First-principles data

| formula | symmetry | system | theory | remark | result |
|---|---|---|---|---|---|
| surface formed by adsorbing 2.2 HF per nm² on hydroxylated MgO(111) with 13.1 bridging OH groups per nm² | - | surface area of 0.92 nm² per cell | HSE06//r2SCAN+rVV10 | a rebuilt layer, which a real surface needn't reach | vacuum level offset between the modified and unmodified surfaces (modified minus unmodified), referenced to the bulk-like region of the slab 1.32 eV |
| the aqueous cleavage of the Si-F bond of Si(SiH3)3-F (a cluster model of silicon after a halogen's etch) by OH⁻ | - | 3 further explicit waters, etchant at 1 mol/L, associative path | ωB97M-V/SMD//B3LYP-D4 | this method missed its lab check; the change with temperature is unreliable; rough, as its top isn't a saddle | Δ‡G at 80 °C (greatest increase from the reactants or any preceding local minimum) 29.0 kJ mol⁻¹; log10 of the pseudo-first-order Eyring rate constant per bond in s⁻¹ at 80 °C and 1 mol/L etchant 8.6 |
| gaseous Fe(CO)5 | - | name: pentacarbonyliron | ωB97X-D3(BJ) | - | Fe partial atomic charge (Hirshfeld) -0.07 e; Hirshfeld q_min(CO ligand) -0.01 e; highest q_Hirshfeld among the carbonyl ligands 0.05 e |
| CHNH_ad → CH_ad + NH_ad on NiSi(010) (Ni/Si-term., b < a < c) | - | - | optB88-vdW//rev-vdW-DF2 | the same calculation in rev-vdW-DF2 missed its lab check | barrier height from the adsorbed reactant to the transition state 1.31 eV |
| (10-10) surface of GaN with one NH2 group bound to each outermost gallium atom and one hydrogen atom to each outermost nitrogen atom | - | C atom (in C6H6N; bonded to H and 2 C; one of 5 alike) of the adsorbed product of the step NH2* + aniline → NHPh* + NH3, adsorbed at an areal density of 1.01/nm² | r2SCAN+rVV10 | the product may have lower forms | carbon–hydrogen bond length 1.09 Å; smallest bond length d(C–C) 1.39 Å; longest C-C bond distance 1.41 Å; height h above the top non-H atom of the adsorbate-free slab 2.4 Å |
| TiSi2 | Fddd | He migration by the interstitial mechanism, with a the shortest axis and c the longest, in the fastest direction, along [001] | r2SCAN+rVV10 + harmonic transition-state theory on rescaled r2SCAN geometries and vibrations | not checked against measurements; most of the impurity would be trapped at vacancies, so a measured diffusivity would be lower | log₁₀[D(100 °C)/(m² s⁻¹)] -9.8; log₁₀[D(400 °C)/(m² s⁻¹)] -8.3; log₁₀[D(800 °C)/(m² s⁻¹)] -7.5; activation energy for diffusion from the Arrhenius slope at 400 °C 0.26 eV; common logarithm of the diffusion frequency factor D₀ in m²/s at 400 °C -6.3 |
| InMe3 adsorbed on amorphous SiO2 with 4.1 OH per nm² | - | intact molecule, surface coverage 0.69 nm^-2 | HSE06-D3//r2SCAN+rVV10 | the same calculation in r2SCAN+rVV10 missed its lab check; one small patch, and a learned potential made the glass; the surface is metastable, as it has a lower form | adsorption energy, defined as E(adsorbate/surface) − E(surface) − E(free adsorbate) -0.80 eV |
| InN | P63mc | inversion domain boundary of the type IDB* on (10-10), with 10×10²⁰ free electrons per cm³ | HSE06 on r2SCAN geometries | not checked against measurements; the cell has little or no gap | fault energy per unit area 199 mJ/m² |
| β-Si3N4(0001) with surface densities of 6.0 nm⁻² for NH2 and 6.0 nm⁻² for NH | - | band of the N-C stretch of CH2 bonded to C and N (mixed with the N-C stretch of CH3 bonded to N; rock of CH3 bonded to C; 2 modes per cell) at the reacting site after the step N-H* + Hf(NEtMe)4 → N-Hf(NEtMe)3* + HNEtMe, in-plane cell area of 1.5 nm² | rev-vdW-DF2 | not checked against measurements; the product may have lower forms | per-cell infrared absorption intensity for light polarized normal to the surface 10 km/mol |
| gas-phase silylation reaction RhH(CO)4 + Si2H6 → Rh(SiH3)(CO)4 + SiH4 | - | - | ωB97X-D3(BJ) | - | S(products) − S(reactants) at 298 K and 1 bar -18.8 J/(mol K); ZPE correction to ΔH_rxn 0.2 kJ mol⁻¹ |
| amorphous In-Ga-Zn-O (In:Ga:Zn = 4:1:1) | - | O atom (bonded to 2 In and 2 Zn; to 3 In without the defect; 3.58 Å from the defect) at interstitial H (charge +1; as a hydroxyl; nearest metals Zn at 2.2 Å, Zn at 2.3 Å, In at 2.7 Å, In at 2.7 Å and In at 2.8 Å) | LAK on r2SCAN geometries | such values missed their lab check; a learned potential made the glass; includes a lasting rearrangement of the glass; the sign means little, as η is near 1 | ¹⁷O quadrupolar coupling constant C_Q -3.09 MHz |
| amorphous In-Ga-Zn-O (In:Ga:Zn = 5:1:3) | - | O atom (of a hydroxyl; neighbours In at 2.18 Å (which has 6 O), In at 2.20 Å (5 O), Zn at 2.33 Å (5 O); H at 0.983 Å; 0.98 Å from the defect) at interstitial H (charge +1; as a hydroxyl; nearest metals In at 2.5 Å, In at 2.7 Å, Zn at 2.8 Å, In at 2.9 Å and In at 3.0 Å), spectral broadening 1 eV, measured ZnO peak used as the energy calibration standard | r2SCAN with a full core hole | not checked against measurements; a learned potential made the glass | O K-edge absorption cross section at the 1st of 3 peaks 1.03 Mb; O K-edge XAS intensity at the top of peak 2 of 3 (as a cross section) 1.04 Mb; O K-edge XAS peak height (absolute cross section, 3rd of 3 peaks) 0.95 Mb |
| adsorbate-free Ru(0001) | - | band of the C-C stretch of CH bonded to two C and Ru (mixed with the bend of CH bonded to two C and Ru; the 4th highest in wavenumber of 4 such; one mode per cell) at the reacting site after the step aniline → NHPh* + H* (aniline dissociates at a bond to H), in-plane cell area of 1.0 nm² | GGA-PBEsol | such values missed their lab check in r2SCAN+rVV10; the product may have lower forms | wave number (harmonic) 914 cm-1 |
| the gas-phase dissociative electron attachment e⁻ + AsH(vinyl) → AsH⁻ + C2H3 | - | - | ωB97M-V//ωB97X-D3(BJ) | not checked against measurements | thermodynamic threshold (T = 0 K) 1.97 eV |
| aluminum adatom on a single layer of InSe in vacuum, with no substrate | - | - | r2SCAN+rVV10 | depends on the cell's size; the same atoms are lower as another defect; such values missed their lab check | (0/-) acceptor level above the valence band 2.07 eV; (0/-) acceptor level below the conduction band 0.00 eV; (0/-1) charge transition level relative to the vacuum level -4.20 eV |
| gaseous Si2H5 | - | name: disilanyl radical | PBE0-D3(BJ)//ωB97X-D3(BJ) | not checked against measurements | vertical IP 8.41 eV; vertical first electron affinity 1.10 eV; EA_ad 1.75 eV; vertical detachment energy (VDE) of the anion 2.35 eV |
| monoclinic HfO2 | P21/c | Mo on Hf's site, charge -2, spin 1, about C1 symmetry, nucleus: Mo with 6 O at 2.06 to 2.36 Å, part of the defect and with the most spin | r2SCAN on HSE06 geometries | not checked against measurements; this charge is never the stable one; the sign means little, as η is near 1 | ⁹⁵Mo quadrupolar coupling constant C_Q 3.71 MHz |
| low-density amorphous InGaZnO4 (4.75 g/cm³) | - | O atom (of those within 4 Å) whose 1s level changes most at an O vacancy (charge 0) | r2SCAN with a full core hole | such values missed their lab check; a learned potential made the glass; some sites aren't minima in HSE06; some sites include a lasting rearrangement of the glass | mean O K-edge absorption onset over 15 sites (cross-section threshold 0.25 Mb, 1 eV broadening, calibrated to the measured ZnO peak) 531.54 eV; O K-edge onset (σ = 0.25 Mb, 1 eV broadening, calibrated to expt. ZnO peak, min. of 15 sites) 530.73 eV; upper end of the range of oxygen K-edge onsets across 15 sites (defined at 0.25 Mb, 1 eV spectral broadening, energy axis calibrated with the measured ZnO peak) 532.12 eV; 1σ scatter of the O K-edge XAS onset over 15 sites 0.38 eV; O K-edge absorption onset averaged over the 3 sites bonded to 2 In and 1 Ga (0.25 Mb threshold, 1 eV broadening, calibrated to the measured ZnO peak) 531.65 eV; photon energy at which the O K-edge absorption cross-section rises to 0.25 Mb (mean of the 4 sites where the absorber is bonded to 1 In, 1 Ga and 1 Zn, 1 eV broadening, calibrated on the experimental ZnO peak) 531.24 eV |
| reaction Hf(N(CH3)2)4(NH)* → Hf(N(CH3)2)4* + NH* on Hf/N-terminated HfN(100) | - | - | optB88-vdW//rev-vdW-DF2 | the same calculation in rev-vdW-DF2 missed its lab check; the program warned about an electronic state | barrier height from the adsorbed reactant to the transition state 1.94 eV |
| neutral S atom interacting with a neutral Bi atom in vacuum | - | collision: head-on, energy: CM frame, electronic state: lowest found | scalar-relativistic LDA | not checked against measurements; lacks spin-orbit coupling, which matters here | minimum internuclear distance at a collision energy of 1 eV 1.785 Å; minimum internuclear distance at a collision energy of 3 eV 1.728 Å; minimum internuclear distance at a collision energy of 10 eV 1.595 Å; minimum internuclear distance at a collision energy of 30 eV 1.396 Å; minimum internuclear distance at a collision energy of 100 eV 1.115 Å |
| gaseous HfOBr | - | name: bromooxohafnium | binary-encounter-Bethe (BEB) theory on Hartree-Fock orbitals with an ωB97M-V threshold | not checked against measurements; Hartree-Fock's electronic state may differ from DFT's | total electron-impact ionization cross section at 50 eV 9.42 Å²; total electron-impact ionization cross section at 70 eV 9.71 Å²; total electron-impact ionization cross section at 100 eV 9.30 Å²; total electron-impact ionization cross section at 200 eV 7.28 Å²; total electron-impact ionization cross section at 500 eV 4.25 Å²; total electron-impact ionization cross section at 1000 eV 2.57 Å² |
| reaction IrCp(CO)2(g) + 5/6 O3(g) → Ir(s) + 5/6 CpH(g) + 17/6 CO(g) + 5/6 O2(g) | - | - | optB88-vdW//rev-vdW-DF2 | this method missed its lab check, putting depositions too far uphill | ΔE_rxn (electronic) -0.81 eV; ΔG_rxn (200 °C, each gas at 1 bar) -2.87 eV; ΔG_rxn (300 °C, each gas at 1 bar) -3.26 eV; ΔG_rxn (400 °C, each gas at 1 bar) -3.65 eV |
| the gas-phase dissociation WFCl2⁻ → WCl2⁻ + F | - | - | ωB97M-V//ωB97X-D3(BJ) | not checked against measurements; a ground state's spin is unsure | energy change on dissociation at 0 K 5.09 eV |
| polar orthorhombic (Pca21) HfO2 with La on 6.25% of the cation sites, Y on 6.25% of the cation sites and compensating vacancies on 3.12% of the O sites | - | stress-free, one quasi-random Hf28La2Y2O62 cell, uniform polarization reversal with the polar and spacer layers swapping roles | r2SCAN meta-GGA | not checked against measurements | switching barrier E_b 68.1 meV per formula unit; energy of the switched state referenced to the as-built state, dopants staying on the same sites 52.3 meV per formula unit; spontaneous polarization P_s (half the switched charge along c) 41.3 μC/cm² |